Within SevenNet-0 (machine-learned potential), cubic K2SnBr6 (Fm-3m) is found to have a V/N of 35.1 Å³/atom.